Formula  Space group  Case  Theory  Work function Φ [eV]
ordered Sn₀.₅Ge₀.₅  No. 186  (0001) surface, Ge-terminated, with Sn beneath  r²SCAN  4.9
CoPd₃Cu₂ intermetallic  No. 123  (001) surface, Pd-terminated, with Cu, Pd and Co beneath  r²SCAN  5.0